With harmonic transition-state theory on rev-vdW-DF2, we obtain for the reaction NiCp2* + H* → Ni(Cp)* + CpH* on Si-terminated NiSi2(111) (remark: this method missed its lab check on barriers; the path may rise further; only an estimate, as no saddle converged) a log₁₀(k1/s⁻¹), forward step, per site with θ = 1 for each adsorbed reactant, T = 200 °C of 6.6, a log₁₀(k1/s⁻¹), forward step, per site with θ = 1 for each adsorbed reactant, T = 300 °C of 7.9, a log₁₀(k1/s⁻¹), forward step, per site with θ = 1 for each adsorbed reactant, T = 400 °C of 8.7 and a log10(k_rev/s⁻¹) at 300 °C, per site at unit coverages of -10.0.
Calculations on the ligand transfer F* + SiCl4 → Cl* + SiFCl3, which hands Cl to a top Hf atom (originally bonded to 5 F and 3 O) on fluorinated monoclinic HfO2(-111) surface at a F coverage of 18.3 nm⁻² (1.31 nm² surface cell) with rev-vdW-DF2//r²SCAN+rVV10 (remark: r2SCAN+rVV10 missed its lab check on barriers; other bonds change too; the product has a lower form; the starting site has a lower form; the surface is metastable, as it has a lower form) yield a highest overall barrier between any state and a later state, with the desorption step counted of 1.16 eV.
Calculations on a carbon–phosphorus defect pair (C_N–P_Si) in β-silicon nitride (charge -1, spin 1/2, on the N site with 3 Si at a mean 1.74 Å, about Cs symmetry, nucleus: P with 1 C at 1.71 Å and 3 N at 1.73 to 1.82 Å, part of the defect and with the most spin) with DD-PBE0 on HSE06 geometries (remark: this charge is never the stable one) yield an integrated spin magnetization in the atom's Voronoi volume of 0.401 electrons.
Calculations on the reaction Si3H8(g) → Si2H5* + SiH3* (dissociative adsorption) at two bonded surface atoms (bare Si and bare Si) on otherwise H-passivated Si(110) surface (1.25 nm² surface cell) with transition-state theory on HSE06-D3(BJ)//r²SCAN+rVV10 (remark: r2SCAN+rVV10 missed its lab check on barriers; a lower path may exist) yield a log10 k_ads→TS (k in s⁻¹) at 800 °C of 10.5 and a log10 k_ads→TS (k in s⁻¹) at 1000 °C of 10.8.
With DFT-HSE06, we obtain for germanium at the zirconium position (Ge_Zr) in baddeleyite (zirconia) (charge -1, spin 1/2, about C1 symmetry, nucleus: O with 3 Zr at 2.10 to 2.17 Å, 2.57 Å from the atom with the most spin) (remark: this charge is never the stable one) an isotropic part of the ¹⁷O hyperfine tensor of -57.0 MHz, a ¹⁷O anisotropic hfi parameter (A∥ − a)/2 of -9.18 MHz, a ¹⁷O quadrupole coupling constant of 0.46 MHz, an electric field gradient asymmetry parameter of 0.74, an integrated spin magnetization in the atom's Voronoi volume of 0.071 electrons and an integrated s spin density inside the atomic PAW sphere of 0.007 electrons.
Calculations on cyclo-C(CHC)CCCHCHCH adsorbed on Ru(10-11) with rev-vdW-DF2 yield a net Bader charge of the adsorbate of -1.27 e, a work-function difference between the surface with and without the adsorbate, one adsorbate per 0.93 nm² of -0.76 eV and a highest unscaled harmonic adsorbate frequency ω_max of 3074 cm⁻¹.
With DFT-r2SCAN, we obtain for CoSi2 (cobalt disilicide) (No. 225) (CaF2 prototype, biaxial strain εxx = εyy > 0 with σzz = 0, z normal to (111)) (remark: past the first instability in r2SCAN) an in-plane normal stress along [1-10] at maximum stress (tension positive) of 33.3 GPa, a tension-positive in-plane direct stress at right angles to [1-10] at the highest stress reached of 33.3 GPa, a shortest Si–Si bond length at peak stress among bonds present in the unstrained crystal of 2.8 Å, a max. Si-Si interatomic distance at max. stress (zero-strain neighbor list) of 3.09 Å, a min. Co-Si distance at max. stress (neighbors defined at zero strain) of 2.29 Å and a d_max(Co–Si) at peak stress over pairs that are neighbors at zero strain of 2.62 Å.
With rev-vdW-DF2, we obtain for the H-transfer step from adsorbed CH3NHC to the Mo(110) surface, CH3NHC* → CH3NC* + H* a r(N···H) of the scissile bond in the transition structure of 1.29 Å, a magnitude of the TS imaginary frequency with the slab atoms held fixed of 1121 cm⁻¹, a net charge on the adsorbate at the saddle point (Bader partitioning) of -0.99 e and a ZPE correction to the forward barrier of -0.20 eV.
Calculations on an O atom (bonded to 3 W of the surface) of reacted MoOCl4 (split into Cl2Mo (on W), O (on W) and 2 × Cl (on W)) on bare W(110) (coverage 0.88 per nm²) with PBEsol ΔSCF on r²SCAN+rVV10 geometries (remark: not checked against measurements; other products may be lower) yield an O 1s CLS vs. Mo-bonded O in gas-phase MoOCl4 (WF of the adsorbate-free surface added) of -3.40 eV.
With transition-state theory on optB88-vdW//r²SCAN+rVV10, we obtain for the reaction O-H* + AlMe2(OiPr) → O-AlMe(OiPr)* + CH4 (AlMe2(OiPr) = isopropoxodimethylaluminium) at a full inhibitor layer of (dimethylamino)trimethylsilane (bound by SiMe3(NMe2) + H* → SiC3H9* + C2H7N; 2.8 per nm²), less one molecule per cell, on amorphous SiO2 film surface with an areal OH density of 4.1/nm² (surface cell area 1.45 nm², p = 10 Pa) (remark: not checked against measurements; an unconfirmed saddle; one patch of a glass that a learned potential made; the slab has a lower form; with estimated vibrations) a log10 k_fwd (k_fwd in s⁻¹, adsorbed reactant) at 250 °C of 6.8.
With optB88-vdW//rev-vdW-DF2, we obtain for cyclo-C(CHCH2)CHCHCHCH adsorbed on Rh(211) (remark: the same calculation in rev-vdW-DF2 missed its lab check) a formation energy with CH4(g) and H2(g) as reference states of 4.90 eV.
Calculations on hydrogen at the phosphorus position (H_P) in cubic boron phosphide (neutral charge state, relaxed off-site H configuration) with DFT-HSE06 (remark: from a small supercell, whose images affect the defect strongly) yield a closest H···B contact distance among B atoms adjacent to H or to its site before relaxation of 1.18 Å, a stretching constant k(H–B) for the nearest B among atoms neighboring H or its starting site of 22.8 eV/Å², an interatomic distance from H to each of its 3 nearest P among the neighbours of H and of its original site of 2.53 Å, a H–P stretching force constant for the 3 nearest P atoms among the neighbors of H and of its initial site of 1.3 eV/Å², a H–B distance for the 2nd to 4th nearest B atoms among the neighbors of H and of its initial site of 2.55 Å and a k_stretch(H–B) for the 2nd–4th closest B to H among those adjacent to it or to its initial site of 0.5 eV/Å².
Calculations on gold at the zinc position (Au_Zn) in zincite (zinc oxide) (Δμi = 0 for all elements, relative to the elemental phases) with r²SCAN with HSE06 band edges (remark: not checked against measurements) yield a defect formation energy at mid-gap of 5.05 eV and a favoured charge state with the Fermi energy at the middle of the band gap of 0.00 e.
Calculations on the reaction [C4H9S]* + SiH3(NiPr2) → NiPr2* + [C4H9S]SiH3 (SiH3(NiPr2) = (diisopropylamino)silane) at a full inhibitor layer of butanethiol (bound by BuSH → C4H9S* + ½ H2; 6.1 per nm²) on bare (111) face of copper (surface cell area 1.48 nm², p = 10 Pa) with transition-state theory on optB88-vdW//r²SCAN+rVV10 (remark: not checked against measurements; a surface atom is drawn up, over an unknown barrier; an inhibitor lifts off the surface, over an unknown barrier; from a constrained structure, not a true saddle; with estimated vibrations) yield a log10 k_fwd (k_fwd in s⁻¹, adsorbed reactant) at 250 °C of -18.2.
Calculations on the Mg + Sb system (two neutral atoms in free space) (spin treatment: unrestricted, state: lowest found) with scalar-relativistic r²SCAN yield an expectation value of S² at a separation of 2 Å of 0.79, an expectation value of S² at a separation of 2.2 Å of 0.81, an expectation value of S² at a separation of 2.4 Å of 0.84 and an expectation value of S² at a separation of 2.6 Å of 3.76.
With r²SCAN + SOC + Boltzmann transport with a constant relaxation time, we obtain for YPd2Ga (No. 62) (r2SCAN-optimized geometry, lattice parameters a > b > c) (remark: the same calculation in r2SCAN missed its lab check on Hall coefficients for a constant mean free path) a weak-field ordinary Hall coefficient at 295 K with the magnetic field along the a axis of 0.980 ×10⁻¹⁰ m³/C, an ordinary Hall coefficient R0 at 295 K in a weak field parallel to b (negative for electron-like carriers) of 2.42 ×10⁻¹⁰ m³/C, an ordinary Hall coefficient R0 in the low-field limit (T = 295 K, H ∥ c, negative for electrons) of 2.67 ×10⁻¹⁰ m³/C and a directional mean of the ordinary Hall coefficient for ωcτ ≪ 1 at 295 K (RH < 0 for electrons) of 2.02 ×10⁻¹⁰ m³/C.
With DD-PBE0, we obtain for one added water molecule (whole or as two hydroxyls) in amorphous In-Ga-Zn oxide (In:Ga:Zn = 4:2:3) (at a site beside a void where it rests at charge 0 as two hydroxyls, with O bonded to Zn at 2.12 Å, In at 2.18 Å, In at 2.21 Å, and O bonded to In at 2.19 Å, In at 2.25 Å, In at 2.43 Å) (remark: a learned potential made the glass; not checked against measurements, and a related check on crystals missed; one site in one model) a dissociation energy ΔE_diss (intact molecule → two hydroxyls) of -0.73 eV.
With DFT-PBEsol, we obtain for Ga2O3 (C2/m) (β-gallia-type structure, axes b < c < a, β = 104°, in tension along [010], other stresses relaxed) (remark: not checked against measurements; in r2SCAN an instability sets in before the peak) a nominal tensile strain at the stress maximum of 16.1 %.
Calculations on the reaction Si-O + NH3 → Si-NH2 + H-O of one molecule with one Si-O bond in amorphous Si2N2O (at one 1.67 Å bond picked for a low product, with the attacked Si bonded to 2 O and 2 N, and the leaving O to 2 Si at an angle of 89° to the bond) with r²SCAN on r²SCAN+rVV10 geometries (remark: not checked against measurements; a learned potential made the glass) yield an insertion energy of the intact molecule from the gas phase to a site beside the bond in the empty glass of 0.83 eV.
Calculations on the reaction of adsorbed MoO(NH2) to form adsorbed Mo(NH)(OH) at the molybdenum/nitrogen-terminated (001) face of beta-phase Mo2N with RPBE//rev-vdW-DF2 (remark: this method puts whole depositions too far uphill) yield a ΔE_rxn (species adsorbed separately) of 0.62 eV.
Calculations on atomic F adsorbed on Si-terminated MnP-type RhSi(011) (axes b < a < c) with optB88-vdW//rev-vdW-DF2 (remark: the same calculation in rev-vdW-DF2 missed its lab check) yield an adsorption energy E_ads (negative = bound) of -5.49 eV and a formation energy with HF(g) and H2(g) as reference states of -1.70 eV.
With one-shot HSE06 on r²SCAN+rVV10 orbitals and geometries, we obtain for an unsupported 4-cation-layer Hf0.5Zr0.5O2 (010) slab cleaved from the monoclinic P21/c phase (bare, with alternating planes of hafnium and zirconium) (remark: not checked against measurements; the film left that phase as it relaxed, and what it became depends on the search; the k-mesh can miss a band edge) a VBM depth below the mean vacuum level of the two faces of 9.14 eV, an average electron affinity (EA) of the top and bottom surfaces of 3.54 eV and a calculated energy gap (counting any surface states) of 5.60 eV.
Calculations on one nitrogen atom introduced into the amorphous TiSi structure (mean across supercells, quantum tunneling not included) with RPBE + harmonic transition-state theory on rescaled r²SCAN geometries and vibrations (remark: not checked against measurements; a site's energy may be too low, if the glass itself settled; mostly host atoms move at a saddle, so the prefactor is poor; for H in metallic glasses such barriers are mostly above the measured ones; a learned potential made the glass; may be off by several orders of magnitude) yield a decadic logarithm of the 25 °C diffusion constant in m²/s of -42.6, a decadic logarithm of the 100 °C diffusion constant in m²/s of -35.4 and a decadic logarithm of the 400 °C diffusion constant in m²/s of -22.6.
Calculations on polar o-Hf0.5Zr0.5O2 with 6.25% of the cations replaced by La and 1.56% of the O sites left vacant as compensation ((111) film, in-plane biaxial strain 0%, a single quasi-random Hf15Zr15La2O63 configuration) with r²SCAN+rVV10 yield a Q_Bader(La), mean of 2.14 e, a Q_Bader(Hf), mean of 2.73 e, a Q_Bader(Zr), mean of 2.68 e and a Q_Bader(O), mean of -1.36 e.
Calculations on H2 adsorbed on amorphous Al2O3 with 7.2 OH per nm², carrying the product of MoF6 → MoF5* + F* (with one of the surface's O pulled off it and onto the Mo in the product's settled form, so that the unit has no bond to the surface) (1.11 nm² cell, gas at 10 Pa) with transition-state theory on rev-vdW-DF2//r²SCAN+rVV10 (remark: not checked against measurements; one patch of a glass that a learned potential made; the precursor's own reaction is doubtful; the slab has a lower form) yield a log10 of the equilibrium fractional coverage by the intact molecule at 250 °C, ignoring reactions of -8.4.
Calculations on the reaction HCl* → Cl* + H* on Si-terminated TaSi2(10-12) with RPBE//rev-vdW-DF2 yield an intrinsic activation energy of the surface step, from the adsorbed reactant of 0.18 eV and a transition-state energy referenced to the vapour-phase reactant of 0.19 eV.
Calculations on an O atom (bonded to 2 In and 1 Ga; 3.18 Å from the defect) at interstitial H (charge -1; as a hydroxyl; nearest metals Zn at 2.2 Å, Ga at 2.2 Å, Ga at 2.6 Å, Zn at 2.8 Å and In at 3.1 Å) in amorphous InGaZnO4 with DFT-r2SCAN (remark: not checked against measurements; a learned potential made the glass; metals trap two of the electrons, and in HSE06 such forms are almost never as stable as charge +1; includes a lasting rearrangement of the glass; without the cell's charged background, about 0.2 eV higher per unit of positive charge; with the core hole its sign may differ) yield an O 1s binding energy shift in the initial-state approximation, relative to the O mean in the pristine film of 0.41 eV and an O 1s binding energy shift without final-state effects, relative to the same atom in the absence of the defect of -0.01 eV.
With r²SCAN+rVV10, we obtain for HfO2:Te (Pca2₁, Te on 6.25% of cation sites) (fully relaxed at zero stress, one Hf30Te2O64 special quasirandom structure, uniform switching path that exchanges the polar and spacer layers) (remark: this method missed its lab check; real films switch at far lower fields) an intrinsic coercive field from the maximum slope of the switching path, forward of 15.7 MV/cm and an intrinsic coercive field for backward switching, from the steepest slope of the energy path of 15.7 MV/cm.
Calculations on the electron-induced dipolar dissociation of gaseous AsO2Br into O⁻ and AsOBr⁺ with PBE0-D3(BJ)//ωB97X-D3(BJ) (remark: not checked against measurements) yield a thermochemical threshold at 0 K of 11.75 eV.
With PBE0-D3(BJ)//ωB97X-D3(BJ), we obtain for the gas-phase dissociative ionization e⁻ + Hf(OiPr)3 → Hf(OiPr)2⁺ + OiPr + 2 e⁻ (remark: not checked against measurements) a thermochemical threshold at 0 K of 10.71 eV.
With harmonic transition-state theory on RPBE//rev-vdW-DF2, we obtain for the reaction AlH3Cl* + TaCl4* → TaHCl4* + AlH2Cl* on Al-terminated Al3Ta(110) (remark: the program warned about an electronic state; a lower path, on which other bonds change too, may exist) a log₁₀(k1/s⁻¹), forward step, per site with θ = 1 for each adsorbed reactant, T = 200 °C of 2.1, a log₁₀(k1/s⁻¹), forward step, per site with θ = 1 for each adsorbed reactant, T = 300 °C of 4.0 and a log₁₀(k1/s⁻¹), forward step, per site with θ = 1 for each adsorbed reactant, T = 400 °C of 5.4.
Calculations on the dissociation of adsorbed CHNH into adsorbed HCN and H on the Al/Ni-terminated NiAl(110) surface with RPBE//rev-vdW-DF2 (remark: not checked against measurements) yield a ΔE_rxn (species adsorbed separately) of 0.29 eV.